compound, symmetry, case, method, remark, result
Si–N bond cleavage by HF together with H₃O⁺ in the silicon nitride cluster model Si(NHSiH₃)₂(NH₂)-NH₂ in aqueous solution, -, "reactants plus 3 explicit H2O, preformed etchant complex conc. 1 M, associative mechanism, alt. to lowest path found", PBE0-D3(BJ)/SMD//B3LYP-D4, this method missed its lab check; ωB97M-V's Si-N barriers are far below those from measured etch rates, Gibbs free energy of activation ΔG‡ at 25 °C for the greatest climb from the reactants or any previously reached minimum 48.2 kJ mol⁻¹
gas-phase reaction Pt(CO)3(NMe3) → Pt(CO)2(NMe3) + CO, -, -, ωB97M(2)//PBE0-D3(BJ), not checked against measurements, bond dissociation enthalpy (BDE) at 298 K 64.1 kJ mol⁻¹
amorphous phase of In-Ga-Zn-O with 3:2:1 cation stoichiometry, -, "O atom (bonded to 3 In and 1 Ga; 3.14 Å from the defect) at interstitial H (charge +1; as a hydroxyl; nearest metals In at 2.5 Å, In at 2.7 Å, In at 2.7 Å, In at 2.9 Å and Ga at 2.9 Å)", r2SCAN meta-GGA, "not checked against measurements; a learned potential made the glass; without the cell's charged background, about 0.2 eV higher per unit of positive charge; with the core hole its sign may differ", "initial-state contribution to the O 1s binding energy shift from the average over O atoms in the defect-free film -0.28 eV; O 1s binding energy shift without final-state effects, relative to the same atom in the absence of the defect 0.02 eV"
perovskite LaLuO3, -, "(001) film at -3% biaxial strain, space group P21/m, pseudocubic axes a ≤ b, single domain at 0 K and fixed strain", DFT (PBEsol), not checked against measurements, out-of-plane ε_r between E = −1 and +1 MV/cm 37.8; electric-field-induced polarisation normal to the film plane at 1 MV/cm 3.25 μC/cm2; out-of-plane W_st at 1 MV/cm 1.65 J/cm³
Si, Fd3̄m, "cleavage fracture on a (111) plane decorated with Mg_Si substitutional defects, magnesium sheet concentration 1.95/nm², equivalent to 1 in every 4 primitive planar cells, neutral supercell, split at an interlayer distance of 2.36 Å and then relaxed, Mg on the exposed face", r2SCAN meta-GGA, may depend on the slab's thickness; may be a surface state, ionisation potential of the surface with Mg (vacuum level minus highest occupied level) 4.33 eV
reaction Ru(tmm)(CO)3(g) + 3 [AlH(CH3)2]2(g) → RuAl6(s) + CH3C(CH2)CH3(g) + 3 CO(g) + 2 H2(g) + 12 CH3(g), -, tmm: trimethylenemethane, CCSD(T) with measured sublimation enthalpies and rev-vdW-DF2's formation energy of the solid, -, enthalpy change of the reaction at 298 K 20.39 eV
gas-phase reaction Si(OCH3)3(CH2CH2CH3) + Si(NH2)4 → Si(NH2)3(NHSi(OCH3)2(CH2CH2CH3)) + CH3OH, -, second reactant: a molecular model of an amino group; surface modeled: silicon nitride, ωB97X-D3(BJ), -, "r(Si–O) of the reacting bond in the first reactant 1.64 Å; MBO of the reacting Si–O bond in reactant 1 1.21; first reactant's Hirshfeld charge on silicon 0.51 e; H–N bond length (reacting bond, second reactant) 1.01 Å; H–N Mayer bond order in the second reactant (reacting bond) 0.95"
cyclo[CH₂CH₂CH₂CH₂CH₂CH₂CH₂CH₂]_ads → cyclo[CH₂CH₂CH₂CH₂CH₂CH₂CH₂CH]_ads + H_ads at the copper (111) surface, -, -, r2SCAN+rVV10//rev-vdW-DF2, the same calculation in rev-vdW-DF2 missed its lab check, "forward activation barrier from the adsorbed reactant 1.46 eV; E_a,app (from the gas-phase reactant) 0.66 eV"